Relaxed structures from a DFT study of RuCpEt(CO)2 adsorbed on β-Si3N4(0001) with 6.0 NH2 and 6.0 NH per nm²

They can include metastable forms and reference structures, such as a clean host or a free molecule. Learned potentials proposed many of the starting structures, and made any amorphous part.

A slab (C9H55N69O2RuSi45), relaxed in r2SCAN+rVV10 with the first 60 atoms held:
181
Lattice="13.1581 0 0 -6.5791 11.3953 0 0 0 30" pbc="T T F"
H 10.907 0.976 5
H 6.859 1.361 5
H 1.971 1.461 5
H 4.328 4.775 5
H 0.28 5.159 5
H 8.55 5.26 5
H -2.251 8.573 5
H 6.859 8.957 5
H 1.971 9.058 5
H 4.546 1.866 5.36
H -0.657 2.727 5.36
H 9.268 3.005 5.359
H -2.033 5.664 5.36
H 5.922 6.525 5.36
H 2.689 6.803 5.359
H 4.546 9.463 5.36
H -0.657 10.323 5.36
H -3.89 10.602 5.359
N 8.772 0 6.197
Si 10.487 0.212 6.197
Si 7.731 1.379 6.197
Si 1.52 2.207 6.197
N -0.203 2.392 6.197
N 4.609 2.426 6.197
N 8.752 2.779 6.197
N 2.193 3.798 6.197
Si 3.908 4.011 6.197
Si 1.152 5.177 6.197
Si 8.099 6.006 6.197
N -1.97 6.225 6.197
N 6.376 6.191 6.197
N 2.173 6.577 6.197
N -4.386 7.597 6.197
Si -2.672 7.809 6.197
Si 7.731 8.975 6.197
Si 1.52 9.804 6.197
N -0.203 9.989 6.197
N 4.609 10.023 6.197
N -4.406 10.375 6.197
N 4.386 0 7.649
N 10.985 1.02 7.649
N 1.97 1.372 7.649
N 6.782 1.406 7.649
Si 5.059 1.591 7.649
Si -1.152 2.42 7.649
Si 9.251 3.586 7.649
N -2.193 3.799 7.649
N 4.406 4.818 7.649
N 0.203 5.205 7.649
N 8.549 5.171 7.649
Si -1.52 5.389 7.649
Si 5.427 6.218 7.649
Si 2.672 7.384 7.649
N 4.386 7.597 7.649
N -2.173 8.617 7.649
N 1.97 8.969 7.649
N 6.782 9.003 7.649
Si 5.059 9.188 7.649
Si -1.152 10.017 7.649
Si -3.908 11.183 7.649
N 8.772 0 9.132
Si 10.494 0.2 9.102
Si 7.738 1.39 9.101
Si 1.506 2.209 9.1
N -0.219 2.392 9.094
N 4.616 2.412 9.096
N 8.759 2.792 9.095
N 2.192 3.799 9.129
Si 3.913 3.999 9.102
Si 1.158 5.189 9.103
Si 8.085 6.007 9.103
N -1.961 6.212 9.095
N 6.36 6.19 9.095
N 2.181 6.591 9.095
N -4.385 7.597 9.131
Si -2.665 7.797 9.102
Si 7.738 8.986 9.102
Si 1.506 9.805 9.102
N -0.219 9.989 9.096
N 4.617 10.01 9.095
N -4.398 10.389 9.095
N 10.992 1.002 10.556
N 1.952 1.376 10.553
N 6.794 1.417 10.555
Si 5.074 1.588 10.558
Si -1.164 2.41 10.555
Si 9.247 3.604 10.555
N -2.193 3.799 10.647
N 4.41 4.801 10.555
N 0.216 5.219 10.558
N 8.533 5.176 10.556
Si -1.503 5.386 10.557
Si 5.416 6.205 10.557
Si 2.667 7.399 10.557
N 4.386 7.596 10.65
N -2.168 8.599 10.557
N 1.954 8.974 10.556
N 6.795 9.015 10.556
Si 5.075 9.182 10.557
Si -1.163 10.005 10.558
Si -3.913 11.198 10.557
N 4.385 0 10.657
N -0.158 2.423 11.937
N 4.565 2.456 11.941
N 8.755 2.725 11.935
N -2.015 6.249 11.941
N 6.422 6.211 11.937
N 2.171 6.527 11.94
N -0.154 10.017 11.939
N 4.566 10.049 11.939
N -4.409 10.32 11.938
Si 10.481 0.227 12.02
Si 7.729 1.362 12.012
Si 1.536 2.216 12.01
Si 3.898 4.031 12.022
Si 1.143 5.163 12.024
Si 8.116 6.003 12.023
Si -2.683 7.82 12.018
Si 7.721 8.955 12.02
Si 1.542 9.805 12.02
N 8.776 -0.001 12.184
N 2.194 3.801 12.175
N 8.772 7.595 12.184
H 4.138 1.83 12.623
H 9.505 2.692 12.624
H -0.492 3.108 12.615
H -2.428 5.616 12.625
H 2.928 6.483 12.622
H 6.069 6.864 12.634
H 4.151 9.416 12.622
H -3.65 10.267 12.616
H -0.486 10.697 12.622
N 10.92 1.129 13.427
N 6.728 1.304 13.428
N 2.092 1.373 13.415
N 4.324 4.932 13.431
N 0.153 5.08 13.435
N 8.675 5.174 13.432
N -2.239 8.726 13.425
N 6.726 8.889 13.431
N 2.1 8.976 13.43
H 1.746 0.431 13.534
H 6.068 2.066 13.517
H 11.896 1.351 13.557
H 8.331 4.235 13.578
H 5.301 5.096 13.621
H -0.516 5.82 13.59
H 1.79 8.025 13.573
H -1.254 8.91 13.558
H 6.056 9.63 13.576
H 10.492 0.811 14.285
H 7.28 1.227 14.273
H 2.015 1.916 14.265
H 3.824 4.658 14.266
H 0.647 4.836 14.283
H 8.594 5.714 14.283
H -2.669 8.403 14.281
H 7.207 8.64 14.283
H 2.056 9.515 14.282
H 4.438 0.019 14.447
C -2.197 11.364 15.522
O 6.531 3.731 15.807
H 2.196 0.077 15.93
H -0.054 11.226 16.132
C 5.708 3.028 16.207
O 2.256 3.824 16.166
C 3.204 0 16.309
C -1.093 11.27 16.42
C 3.103 3.096 16.469
Ru 4.421 1.868 16.851
C -1.589 11.238 17.748
C -3.011 11.323 17.686
H 5.305 4.785 18.274
H -3.688 11.312 18.526
H -0.996 11.179 18.647
H 3.601 4.6 18.672
C 4.735 2.749 18.791
C 4.605 4.254 18.924
H 5.734 2.431 19.099
H 4.012 2.249 19.441
H 4.811 4.575 19.951

A slab (C9H55N69O2RuSi45), relaxed in r2SCAN+rVV10 with the first 60 atoms held:
181
Lattice="13.1581 0 0 -6.5791 11.3953 0 0 0 30" pbc="T T F"
H 10.907 0.976 5
H 6.859 1.361 5
H 1.971 1.461 5
H 4.328 4.775 5
H 0.28 5.159 5
H 8.55 5.26 5
H -2.251 8.573 5
H 6.859 8.957 5
H 1.971 9.058 5
H 4.546 1.866 5.36
H -0.657 2.727 5.36
H 9.268 3.005 5.359
H -2.033 5.664 5.36
H 5.922 6.525 5.36
H 2.689 6.803 5.359
H 4.546 9.463 5.36
H -0.657 10.323 5.36
H -3.89 10.602 5.359
N 8.772 0 6.197
Si 10.487 0.212 6.197
Si 7.731 1.379 6.197
Si 1.52 2.207 6.197
N -0.203 2.392 6.197
N 4.609 2.426 6.197
N 8.752 2.779 6.197
N 2.193 3.798 6.197
Si 3.908 4.011 6.197
Si 1.152 5.177 6.197
Si 8.099 6.006 6.197
N -1.97 6.225 6.197
N 6.376 6.191 6.197
N 2.173 6.577 6.197
N -4.386 7.597 6.197
Si -2.672 7.809 6.197
Si 7.731 8.975 6.197
Si 1.52 9.804 6.197
N -0.203 9.989 6.197
N 4.609 10.023 6.197
N -4.406 10.375 6.197
N 4.386 0 7.649
N 10.985 1.02 7.649
N 1.97 1.372 7.649
N 6.782 1.406 7.649
Si 5.059 1.591 7.649
Si -1.152 2.42 7.649
Si 9.251 3.586 7.649
N -2.193 3.799 7.649
N 4.406 4.818 7.649
N 0.203 5.205 7.649
N 8.549 5.171 7.649
Si -1.52 5.389 7.649
Si 5.427 6.218 7.649
Si 2.672 7.384 7.649
N 4.386 7.597 7.649
N -2.173 8.617 7.649
N 1.97 8.969 7.649
N 6.782 9.003 7.649
Si 5.059 9.188 7.649
Si -1.152 10.017 7.649
Si -3.908 11.183 7.649
N 8.772 0 9.132
Si 10.494 0.2 9.102
Si 7.738 1.39 9.101
Si 1.505 2.209 9.1
N -0.219 2.392 9.095
N 4.617 2.413 9.096
N 8.759 2.792 9.095
N 2.192 3.799 9.129
Si 3.913 3.999 9.102
Si 1.158 5.189 9.103
Si 8.085 6.007 9.102
N -1.961 6.212 9.095
N 6.36 6.191 9.095
N 2.18 6.591 9.095
N -4.386 7.598 9.131
Si -2.665 7.797 9.102
Si 7.738 8.987 9.102
Si 1.506 9.805 9.102
N -0.219 9.989 9.095
N 4.618 10.01 9.095
N -4.398 10.389 9.095
N 10.991 1.003 10.557
N 1.953 1.377 10.552
N 6.794 1.417 10.556
Si 5.074 1.59 10.558
Si -1.164 2.41 10.556
Si 9.246 3.603 10.556
N -2.193 3.8 10.649
N 4.41 4.802 10.553
N 0.216 5.219 10.557
N 8.533 5.176 10.556
Si -1.503 5.387 10.558
Si 5.416 6.206 10.557
Si 2.667 7.399 10.557
N 4.386 7.596 10.65
N -2.168 8.601 10.557
N 1.954 8.974 10.556
N 6.795 9.016 10.557
Si 5.075 9.183 10.557
Si -1.163 10.006 10.557
Si -3.913 11.199 10.556
N 4.386 0.001 10.656
N -0.158 2.422 11.938
N 4.567 2.459 11.942
N 8.753 2.725 11.937
N 6.423 6.212 11.937
N -2.015 6.252 11.941
N 2.17 6.528 11.94
N -0.154 10.017 11.938
N 4.565 10.05 11.939
N -4.408 10.321 11.938
Si 10.48 0.228 12.02
Si 7.728 1.361 12.013
Si 1.537 2.215 12.009
Si 3.897 4.032 12.02
Si 1.142 5.163 12.023
Si 8.117 6.005 12.022
Si -2.682 7.823 12.019
Si 7.721 8.956 12.02
Si 1.541 9.805 12.019
N 8.775 -0.001 12.184
N 2.194 3.801 12.174
N -4.386 7.596 12.184
H 4.142 1.832 12.625
H 9.503 2.692 12.626
H -0.49 3.108 12.616
H -2.429 5.619 12.625
H 2.928 6.482 12.62
H 6.069 6.865 12.633
H 4.15 9.416 12.622
H -3.65 10.272 12.618
H -0.487 10.697 12.619
N 10.919 1.13 13.427
N 6.725 1.299 13.429
N 2.096 1.373 13.414
N 4.321 4.94 13.425
N 0.152 5.08 13.434
N 8.677 5.175 13.431
N -2.238 8.73 13.427
N 6.726 8.891 13.431
N 2.099 8.975 13.43
H 1.753 0.429 13.53
H 6.068 2.064 13.524
H 11.895 1.352 13.556
H 8.331 4.237 13.576
H 5.298 5.103 13.617
H -0.517 5.82 13.588
H 1.79 8.024 13.569
H -1.251 8.908 13.555
H 6.056 9.632 13.576
H 10.492 0.81 14.285
H 7.271 1.203 14.276
H 2.018 1.914 14.264
H 3.817 4.674 14.259
H 0.645 4.835 14.282
H 8.591 5.716 14.281
H -2.661 8.394 14.281
H 7.208 8.643 14.284
H 2.045 9.514 14.283
H 4.627 0.005 14.621
C 4.47 0.028 15.688
O 6.473 3.818 15.734
H 2.256 0.115 15.876
O 2.162 3.896 16.088
C 5.643 3.14 16.162
C 3.223 0.09 16.355
C 3.021 3.197 16.422
H -0.029 11.375 16.512
C 5.487 0.023 16.693
Ru 4.359 2.015 16.872
C 3.455 0.124 17.764
C 4.864 0.071 17.964
H 5.22 5.032 18.086
H 2.701 0.155 18.534
H 3.515 4.868 18.487
C 4.657 3.036 18.746
C 4.519 4.546 18.768
H 5.368 0.095 18.917
H 5.655 2.746 19.082
H 3.932 2.579 19.425
H 4.717 4.942 19.771
